DFT results

Calculations on monoclinic MnTiPt₂Mg₂O₈ (C2/m) with PBEsol (remark: doubtful: the cell and its end members may not have kept one structure) yield an enthalpy of mixing ΔH_mix from the Imma end members MgPtTiO₄ and MgPtMnO₄ of -27.66 meV/atom.